Calculated properties

Within HSE06+D3, Sr2SI2 [C2/m] is found to have a hole mass (harmonic mean over directions) of 0.739 m_e.
Within DFT (r2SCAN), tetragonal Zn4SSeTe2 [I-4] is found to have a lattice constant a of 5.819 Å and a lattice constant c of 11.62 Å.
A 2D slab of monoclinic SnGeS2Se2 [P2_1/m] (3-layer stack) was studied in HISS, where its calculated band gap equals 1.32 eV.
orthorhombic Ca2MgAsSb (100) [Cmc2_1] (d_slab = 8.8 Å) was studied in hybrid DFT (HSE06), where its calculated smallest direct gap equals 1.201 eV.